First-principles data

- hexagonal diamond Sn, (11-20) plane strained biaxially by -3%: GGA-PBEsol (remark: without LO-TO splitting) highest zone-center phonon frequency 193 cm⁻¹ [measured: Sn (β-Sn, I41/amd): highest zone-centre phonon 126.6 cm⁻¹ (Γ5 mode, zero-pressure value of fit to pressure data, Raman spectroscopy)]
- MoHfTi2C4 in C2/m, no. 12: PET-OMAD-S (machine-learned potential) (remark: without LO-TO splitting) highest zone-center phonon frequency 708 cm⁻¹
- CuCoW2 in P4/mmm, no. 123: SevenNet-0 (machine-learned potential) (remark: without LO-TO splitting) highest zone-center phonon frequency 219 cm⁻¹
- ZrHfO4 in P-4m2, no. 115, pressure: 4 GPa: GGA-PBE (remark: without LO-TO splitting) highest zone-center phonon frequency 653 cm⁻¹